TiReS₄ in No. 187, at 6 GPa; revPBE; mean density of states in a window of roughly ±0.2 eV centred on E_F: 0.756 states/eV per atom
LaRe3Si2 in P6/mmm; SevenNet-l3i5 (machine-learned potential) (remark: doubtful: it relaxed to a cell whose proportions differ from the given one's by over 8%); cell volume per atom: 17.7 Å³/atom
Na₂CuNbO₄ in No. 187; DFT (PBEsol); calculated band gap: 0.00 eV
silver aluminum ditelluride in No. 164; DFT (PBEsol); wavenumber of the lowest-lying optical phonon at the Brillouin zone centre (negative if imaginary): 56.58 cm^-1
CoNiGeSi in No. 47; MACE-MPA-0 (machine-learned potential); modulus of rigidity (Hill average): 24.51 GPa; Hill-averaged Young's modulus: 70.27 GPa; ν (Hill average): 0.433; longitudinal wave speed c_L in a polycrystal: 5.183 km/s; polycrystalline transverse sound velocity: 1.776 km/s; elastic Debye temperature θ_D: 265.1 K
FeCoGa₂ in No. 123; DFT (PBE); magnetization M: 0.10 μB/atom
PbCdS₂ in No. 140; DFT (PBEsol) (remark: doubtful: the gap is so narrow that the bands may be crossed or inverted); calculated band gap: 0.08 eV
IrCo3Si4 in R3, +2% uniaxial strain along [0001]; SevenNet-0 (machine-learned potential); wavenumber of the lowest-lying optical phonon at the Brillouin zone centre (negative if imaginary): 107.7 cm^-1
gamma-TiCu, (001) biaxial strain, ε = +2.25%; DFT (PBEsol); length of lattice vector a: 3.151 angstrom; unit-cell edge length c: 5.708 angstrom; crystal density: 6.529 g/cc; mean nearest-neighbor separation: 2.596 angstrom; minimum first-shell coordination distance d_min of Ti: 2.624 angstrom; ε_⊥ (normal to the (001) plane): -2.310 % [expt.: unstrained TiCu (amorphous): density 6.25 g/cm³; unstrained TiCu (γ, B11, P4/nmm): a = 3.11, c = 5.89 Å]
La₂CoNiSe₆ in No. 148, in the unit cell of La₂CoNiS₆; DFT (PBE); mean nearest-neighbor separation: 2.440 angstrom; average Se-site bond length (2 nearest neighbors): 2.342 angstrom
B2 RhAl in Pm-3m, at 3 GPa; r2SCAN meta-GGA (remark: without LO-TO splitting); highest optical phonon frequency at Γ: 300 cm^-1
Sr₂SbNbO₆ in No. 123; r2SCAN meta-GGA; cell volume per atom: 14.2 Å³/atom
Sn₂BiTaO₆ in No. 148; PBE0@PBE; calculated lowest direct bandgap: 3.808 eV
Fe9PtNi2 in P4/mmm; MACE-MPA-0 (machine-learned potential); modulus of rigidity (Hill average): 64.99 GPa; Hill-averaged Young's modulus: 175.2 GPa; elastic tensor component C11: 307.6 GPa; elastic tensor component C12: 80.19 GPa; elastic tensor component C13: 183.0 GPa; elastic tensor component C33: 221.5 GPa
PbSi₅C₆ in No. 156; GFN1-xTB (tight binding); cell volume per atom: 12.1 Å³/atom
Zn2SSe in P-4m2, +1.5% biaxial strain in the (100) plane; PBE0@PBE; calculated lowest direct bandgap: 3.289 eV
Co₂IrSi₆ in No. 139; SevenNet-0 (machine-learned potential); modulus of rigidity (Hill average): 21.87 GPa; Hill-averaged Young's modulus: 62.79 GPa; elastic tensor component C11: 174.4 GPa; elastic tensor component C12: 140.6 GPa; elastic tensor component C13: 164.9 GPa; elastic tensor component C33: 228.5 GPa
Ti₂NF₂I in No. 47, in the unit cell of Ti₂NF₂Br; DFT (PBEsol); mean density of states in a window of roughly ±0.2 eV centred on E_F: 0.340 states/eV per atom
WNiCuAl in No. 99; PET-OMat-S (machine-learned potential); elastic tensor component C44: 141.1 GPa; ν (Hill average): 0.303; longitudinal wave speed c_L in a polycrystal: 5.263 km/s; polycrystalline transverse sound velocity: 2.796 km/s; elastic Debye temperature θ_D: 395.5 K
Ga₃AlP₄ in No. 160, (0001) biaxial strain, ε = +2.4%; revTPSS; directionally averaged hole effective mass (harmonic mean): 0.253 m_e
HfZr4O10 in R-3m; r2SCAN meta-GGA; directionally averaged hole effective mass (harmonic mean): 0.716 m_e
Na₃LiCr₂O₆ in No. 12; PBE+U; highest spin moment of any atom: 2.150 μB
AlB₂N₂P in No. 8, (001) biaxial strain, ε = +0.5%; r2SCAN+D3(BJ); first-shell P bond distance (max.): 2.034 angstrom; ε_⊥ (normal to the (001) plane): -0.203 %
2H-WSe2 in P63/mmc, -1.2% biaxial strain in the (0001) plane; GFN1-xTB (tight binding); wavenumber of the lowest-lying optical phonon at the Brillouin zone centre (negative if imaginary): 24.17 cm^-1